Calculated properties

r2SCAN run on monoclinic As₂Te₂Se (P2₁/c) finished: theoretical density = 5.17 g/cm³, E_hull (compound itself excluded from the hull) = 1 meV per atom, cohesive energy of the solid = 2.61 eV per atom
r2SCAN run on monoclinic Co₂Mg₃Dy₄ (P2/m), spin-restricted finished: theoretical density = 6.61 g/cm³, Fermi-level density of states = 0.744 per eV per atom
r2SCAN run on LaY2Pt (Pnma) finished: theoretical density = 7.15 g/cm³, E_hull (compound itself excluded from the hull) = 23 meV per atom, cohesive energy of the solid = 5.19 eV per atom, Fermi-level density of states = 0.80 per eV per atom
revTPSS run on orthorhombic Al₃FeTc₂ (Pmmm) finished: theoretical density = 6.84 g/cm³, Fermi-level density of states = 0.81 per eV per atom
r2SCAN run on Zr3ON (R-3) finished: theoretical density = 6.99 g/cm³, E_hull (compound itself excluded from the hull) = 38 meV per atom, cohesive energy of the solid = 6.89 eV per atom, Fermi-level density of states = 0.50 per eV per atom
revTPSS run on orthorhombic AlYSi (Cmcm) finished: theoretical density = 4.13 g/cm³, Fermi-level density of states = 0.30 per eV per atom
r2SCAN run on tetragonal Zn₂CdMgTe₄ (I4̄) finished: theoretical density = 5.14 g/cm³, E_hull (compound itself excluded from the hull) = 10 meV per atom, cohesive energy of the solid = 2.53 eV per atom
r2SCAN run on hexagonal LiCl (P6₃mc) finished: theoretical density = 1.72 g/cm³, E_hull (compound itself excluded from the hull) = -2016 meV per atom, cohesive energy of the solid = 3.51 eV per atom [measured: LiCl (NaCl type, Fm-3m): cohesive energy = 3.58 eV per atom; LiCl (rock salt, Fm-3m): density = 2.068 g/cm³ (295 K, X-ray density)]
r2SCAN+U run on monoclinic CoCu₂SiO₅ (C2/m) finished: theoretical density = 4.75 g/cm³, E_hull (compound itself excluded from the hull) = 37 meV per atom
r2SCAN run on monoclinic Eu₃Si₄P₆ (P2₁/m) finished: theoretical density = 4.44 g/cm³, E_hull (compound itself excluded from the hull) = 24 meV per atom, cohesive energy of the solid = 4.27 eV per atom, Fermi-level density of states = 0.24 per eV per atom
optB86b-vdW run on trigonal TeSe (P3₁21) finished: theoretical density = 5.93 g/cm³, E_hull (compound itself excluded from the hull) = 5 meV per atom
r2SCAN run on hexagonal Cs₃OI (P6₃/mmc) finished: theoretical density = 4.36 g/cm³, cohesive energy of the solid = 2.68 eV per atom
r2SCAN+rVV10 run on cubic Bi₃Ga₄As (P4̄3m) finished: theoretical density = 7.00 g/cm³, E_hull (compound itself excluded from the hull) = 47 meV per atom, cohesive energy of the solid = 2.92 eV per atom, Fermi-level density of states = 0.03 per eV per atom
r2SCAN+rVV10 run on monoclinic ordered SiTe₀.₅S₀.₅ (P2₁/m) finished: theoretical density = 3.62 g/cm³, E_hull (compound itself excluded from the hull) = 170 meV per atom, cohesive energy of the solid = 3.96 eV per atom, Fermi-level density of states = 0.02 per eV per atom
r2SCAN+U+rVV10 run on triclinic V₄MgCu₃O₁₄ (P1) finished: theoretical density = 3.70 g/cm³, E_hull (compound itself excluded from the hull) = 18 meV per atom
r2SCAN run on hexagonal LiSiB (P6₃mc) finished: theoretical density = 2.45 g/cm³, E_hull (compound itself excluded from the hull) = 109 meV per atom, cohesive energy of the solid = 4.24 eV per atom